| Formula | Symmetry | Case | Functional | Result |
|---|---|---|---|---|
| wurtzite-stannite Ag2HgGeS4 | - | (010) surface | r2SCAN meta-GGA | IP 5.6 eV |
| spinel MgRh2O4 | - | - | r2SCAN meta-GGA | bulk modulus 188 GPa |
| tantalum germanide TaGe | Pnma, #62 | - | r2SCAN meta-GGA | theoretical density 12.70 g/cm³; decomposition energy ΔEd (compound minus competing phases) 264 meV atom⁻¹; crystal binding energy relative to isolated atoms 5.99 eV per atom; electronic DOS g(EF) 0.67 per eV per atom |
| Ca-Mg-In compound Ca3Mg4In4 | Immm, #71 | - | r2SCAN meta-GGA | formation enthalpy -0.4 eV per atom |